Computed values

When a surface Hf atom (bonded to 4 F and 4 O; 2.2 Å below the adsorbate-free surface's top heavy atom; one of 2 alike) beside intact adsorbed CoCp(CO)2 on fluorinated monoclinic HfO2(-111), with 18.3 F per nm² (coverage 0.76 per nm²) is calculated with r²SCAN ΔSCF on r²SCAN+rVV10 geometries (remark: its lab check passed, but had no case like this; the surface is metastable, as it has a lower form; a bond of the surface opens; less sure, as electrons probably drifted into a level that the hole pulls down; less sure for a transition metal in a compound), the Hf 4f7/2 relative binding energy (substrate line set to zero) is 0.95 eV and the core-hole screening contribution to the Hf 4f7/2 BE shift relative to the substrate signal is 0.35 eV.